Calculated properties

r2SCAN predicts that K₂CdSiS₄ [C2, #5] has a density of 2.739 g/cm³, a mean distance to the nearest neighbour of 2.460 Å, a lattice constant a of 10.07 Å, a lattice constant b of 8.302 Å, a lattice constant c of 7.119 Å and a β of the conventional cell of 135.0 °.

PBEsol gives SrSn3Se4 [Pm-3m] a density of 5.799 g/cm³, a mean distance to the nearest neighbour of 3.007 Å, a lattice constant a of 6.014 Å, a mean distance from Sn to its 6 nearest neighbours of 3.007 Å and a mean distance from Sr to its 6 nearest neighbours of 3.007 Å.

r2SCAN gives Ta₄V₄AlSn₃ [P2/m, #10] a density of 10.75 g/cm³, a mean distance to the nearest neighbour of 2.696 Å, a lattice constant a of 5.445 Å, a lattice constant b of 5.072 Å, a lattice constant c of 7.333 Å and a β of the conventional cell of 90.72 °.

PBEsol gives GdYO2F2 [C2/m] a density of 6.612 g/cm³, a mean distance to the nearest neighbour of 2.309 Å, a lattice constant a of 12.86 Å, a lattice constant b of 3.805 Å, a lattice constant c of 6.590 Å and a β of the conventional cell of 99.82 °.

HSE06 predicts that CsNaO [P4/nmm, #129] has a density of 4.243 g/cm³, a mean distance to the nearest neighbour of 2.604 Å, a lattice constant a of 3.919 Å, a lattice constant c of 8.759 Å and a mean distance from the Cs site to its first shell of neighbours of 3.079 Å.

HSE06 gives Mg₂Si [Fm3̄m, #225] (under uniaxial strain of -2.4% in the [001] direction) a density of 2.042 g/cm³, a mean distance to the nearest neighbour of 2.726 Å, a shortest distance from Si to its first shell of neighbours of 2.726 Å, a longest distance from Si to its first shell of neighbours of 2.726 Å and a mean transverse strain of 0.406 %. In experiments on unstrained Mg2Si (Fm-3m), the density is 1.94 g/cm³ (300 K).

r2SCAN gives KLaPbF₆ [P3, #143] a density of 5.931 g/cm³, a mean distance to the nearest neighbour of 2.485 Å, a lattice constant a of 6.517 Å, a lattice constant c of 3.800 Å and a mean distance from the K site to its 9 nearest neighbours of 2.789 Å.

r2SCAN gives La₅NaS₈ [I4̄, #82] a density of 4.821 g/cm³, a mean distance to the nearest neighbour of 2.906 Å, a lattice constant a of 8.757 Å, a lattice constant c of 8.750 Å and a mean distance from the Na site to its 4 nearest neighbours of 2.952 Å.

r2SCAN+D3(BJ) gives Zr₂Se₃Te [P3m1, #156] a density of 5.640 g/cm³, a mean distance to the nearest neighbour of 2.723 Å, a lattice constant a of 3.830 Å, a lattice constant c of 12.68 Å and a mean distance from the Zr site to its 6 nearest neighbours of 2.743 Å.

r2SCAN gives Ga₄AlAs₅ [I4̄, #82] a density of 4.960 g/cm³, a mean distance to the nearest neighbour of 2.455 Å, a lattice constant a of 8.965 Å, a lattice constant c of 5.670 Å and a mean distance from As to its 4 nearest neighbours of 2.455 Å.

r2SCAN predicts that MgAl₂O₄ spinel [Fd3̄m, #227] (biaxial ε∥ = -1%, (110) plane) has a density of 3.635 g/cm³, a mean distance to the nearest neighbour of 1.907 Å, a shortest distance from O to its first shell of neighbours of 1.902 Å, a longest distance from O to its first shell of neighbours of 1.933 Å and a strain normal to the (110) plane of 0.637 %. Measurements on unstrained MgAl2O4 (spinel, Fd-3m) find a density of 3.55 g/cm³ (specific gravity of mineral).

r2SCAN predicts that AlB3N4 [P-43m] (-1% uniaxial strain along [110]) has a density of 3.452 g/cm³, a mean distance to the nearest neighbour of 1.630 Å, a shortest distance from Al to its first shell of neighbours of 1.769 Å, a longest distance from Al to its first shell of neighbours of 1.773 Å and a mean transverse strain of 0.176 %.

r2SCAN gives Sn₂Bi₂Te₄S [Cm, #8] a density of 6.471 g/cm³, a mean distance to the nearest neighbour of 2.893 Å, a lattice constant a of 14.06 Å, a lattice constant b of 6.202 Å, a lattice constant c of 9.945 Å and a β of the conventional cell of 134.9 °.

r2SCAN predicts that MnCo₂Sn [Fm3̄m, #225] (under uniaxial strain of +3% in the [110] direction) has a density of 9.047 g/cm³, a mean distance to the nearest neighbour of 2.563 Å, a shortest distance from Co to its first shell of neighbours of 2.560 Å, a longest distance from Co to its first shell of neighbours of 2.622 Å and a mean transverse strain of -0.715 %.

HSE06 predicts that CsAlF₄ [P4/mmm, #123] has a density of 4.276 g/cm³, a mean distance to the nearest neighbour of 2.008 Å, a lattice constant a of 3.728 Å, a lattice constant c of 6.590 Å and a mean distance from the Cs site to its 8 nearest neighbours of 3.053 Å.

HSE06 gives Na4KI5 [Immm] a density of 3.483 g/cm³, a mean distance to the nearest neighbour of 3.248 Å, a lattice constant a of 4.653 Å, a lattice constant b of 6.692 Å, a lattice constant c of 23.44 Å and a mean distance from the K site to its 6 nearest neighbours of 3.432 Å.

r2SCAN gives MnNi₂Zn₄ [R3̄m, #166] a density of 8.018 g/cm³, a mean distance to the nearest neighbour of 2.466 Å, a lattice constant a of 4.132 Å, a lattice constant c of 18.23 Å and a mean distance from the Ni site to its 14 nearest neighbours of 2.713 Å.

r2SCAN predicts that RbGeSbI6 [P312] has a density of 4.082 g/cm³, a mean distance to the nearest neighbour of 3.091 Å, a lattice constant a of 7.758 Å, a lattice constant c of 8.126 Å and a mean distance from the Rb site to its 6 nearest neighbours of 3.668 Å.

r2SCAN predicts that CsK2I3 [P-3m1] has a density of 3.341 g/cm³, a mean distance to the nearest neighbour of 3.619 Å, a lattice constant a of 5.155 Å, a lattice constant c of 12.78 Å and a mean distance from the Cs site to its 6 nearest neighbours of 3.841 Å.

r2SCAN predicts that ZrSi₄C₅ [P3m1, #156] has a density of 3.819 g/cm³, a mean distance to the nearest neighbour of 1.919 Å, a lattice constant a of 3.159 Å, a lattice constant c of 13.27 Å and a mean distance from the Zr site to its 4 nearest neighbours of 2.128 Å.

r2SCAN gives Ba3Al4O9 [R-3m] a density of 5.825 g/cm³, a mean distance to the nearest neighbour of 2.073 Å, a lattice constant a of 5.457 Å, a lattice constant c of 22.01 Å and a mean distance from the Al site to its 6 nearest neighbours of 1.984 Å.

r2SCAN gives CdZn₂HgSTe₃ [Amm2, #38] a density of 6.082 g/cm³, a mean distance to the nearest neighbour of 2.571 Å, a lattice constant a of 4.373 Å, a lattice constant b of 8.643 Å, a lattice constant c of 12.41 Å and a mean distance from Hg to its 4 nearest neighbours of 2.773 Å.

r2SCAN predicts that Mg₂Zn₃S₄Se [Imm2, #44] has a density of 3.505 g/cm³, a mean distance to the nearest neighbour of 2.380 Å, a lattice constant a of 3.916 Å, a lattice constant b of 3.927 Å, a lattice constant c of 27.85 Å and a mean distance from the Mg site to its 4 nearest neighbours of 2.461 Å.

r2SCAN predicts that Zr₂NbVW₂ [C2/m, #12] has a density of 10.46 g/cm³, a mean distance to the nearest neighbour of 2.833 Å, a mean distance from Nb to its 6 nearest neighbours of 2.706 Å and a mean distance from V to its 6 nearest neighbours of 2.687 Å.